* amorphous SiO₂ surface bearing 4.1 OH groups per nm², bis(hexafluoroacetylacetonato)copper adsorbed on a full inhibitor layer of (dimethylamino)trimethylsilane (bound by SiMe3(NMe2) + H* → SiC3H9* + C2H7N; 2.8 per nm²), simulation cell cross-section 1.45 nm²: transition-state theory on r2SCAN+rVV10 (remark: not checked against measurements; crowded by its periodic images; one patch of a glass that a learned potential made; the slab has a lower form; with estimated vibrations) Ea(molecular desorption, 250 °C) in the Arrhenius rate law 0.75 eV, log10(A_des / s⁻¹) for molecular desorption at 250 °C 18.5, 150 °C rate constant for desorption as the intact molecule, as log10(k/s⁻¹) 9.5, 250 °C rate constant for desorption as the intact molecule, as log10(k/s⁻¹) 11.2, 350 °C rate constant for desorption as the intact molecule, as log10(k/s⁻¹) 12.4
* amorphous HfO₂ surface bearing 6.7 OH groups per nm², reaction C8H11O2Si* + H* → C6H6 + C2H6O2Si* at a full inhibitor layer of trimethoxy(phenyl)silane (bound by SiPh(OMe)3 + H* → SiC8H11O2* + CH4O; 2.5 per nm²), simulation cell cross-section 1.19 nm²: transition-state theory on optB88-vdW//r2SCAN+rVV10 (remark: r2SCAN+rVV10 missed its lab check on layers' densities and losses; one patch of a glass that a learned potential made; other bonds change too; with estimated vibrations) log10(kf/s⁻¹) at 250 °C -4.0
* wurtzite CoO(0001) with 5.7 bridging OH per nm² (a model of native cobalt oxide), inhibitor layer of ethanol (bound by EtOH + OH* → C2H5O* + H2O), simulation cell cross-section 1.40 nm²: rev-vdW-DF2//r2SCAN+rVV10 (remark: r2SCAN+rVV10 missed its lab check on layers' densities and losses; this method nearly closes the oxide's gap) saturation uptake per unit area, until sites run out or further molecules gain over 0.9 eV less than the first 5.7 molecules per nm²
* bare Cu(111), reaction Ru(acac)2(CO)2 → C12H13O6Ru* + H* (by C-H scission; Ru(acac)2(CO)2 = bis(acetylacetonato)dicarbonylruthenium), 1.48 nm² cell: r2SCAN+rVV10 qB(reacting Cu, TS) from Bader charge analysis 0.14 e, qB(reacting C, TS) from Bader charge analysis -0.12 e, qB(reacting H, TS) from Bader charge analysis -0.10 e
* β-Si₃N₄(0001) slab with coverages of 6.0 nm⁻² for Si-H and 6.0 nm⁻² for NH, reaction MoF6 → MoF5* + F* (opening one of the surface's Si-N bonds), simulation cell cross-section 1.50 nm²: rev-vdW-DF2//r2SCAN+rVV10 (remark: r2SCAN+rVV10 missed its lab check on barriers; the path was followed in a higher electronic state) TS energy relative to separated reactants 1.51 eV
* clean ruthenium (0001) surface, reaction C11H19O2* + H2O → Hthd + OH* at a full inhibitor layer of 2,2,6,6-tetramethyl-3,5-heptanedione (enol) (bound by Hthd → C11H19O2* + ½ H2; 1.9 per nm²), lateral cell area 1.57 nm², under 10 Pa of gas: transition-state theory on rev-vdW-DF2//r2SCAN+rVV10 (remark: r2SCAN+rVV10 missed its lab check on layers' densities and losses; the reference surface relaxed to a lower form) activation energy of the reaction from the adsorbed state, from the local Arrhenius slope at 250 °C 0.51 eV, common logarithm of the forward reaction rate coefficient (per second, from the adsorbed state) at 250 °C 8.5, log10 of the backward rate constant (s⁻¹) at 250 °C 12.3, Arrhenius activation energy of the gaseous product's desorption step, 250 °C 1.07 eV, lg(k_des/s⁻¹) for gaseous product desorption, T = 250 °C 10.9, log10 of the reaction probability at 250 °C -0.1
* 2×1 reconstruction of the Si₀.₅Ge₀.₅ (100) surface terminated with one hydrogen per dimerized atom, reaction MoO2Cl2 → MoO2Cl* + Cl* (opening one of the surface's Si-Ge bonds), lateral cell area 1.22 nm², under 10 Pa of gas: transition-state theory on rev-vdW-DF2//r2SCAN+rVV10 (remark: this method missed its lab check on sticking probabilities; one random arrangement of the alloy; with estimated vibrations) common logarithm of the forward reaction rate coefficient (per second, from the adsorbed state) at 250 °C -1.2
* clean platinum (111) surface, reaction Ru(acac)2(CO)2 → Ru(acac)2(CO)* + CO* (Ru(acac)2(CO)2 = bis(acetylacetonato)dicarbonylruthenium), simulation cell cross-section 1.67 nm²: r2SCAN+rVV10 (remark: not checked against measurements) reaction energy to the adsorbed products, relative to the separated reactants -3.51 eV